Within DFT-r2SCAN, lanthanum technetium oxide (La3TcO7) (Cmcm) is found to have a mean atomic volume of 14.6 Å^3/atom.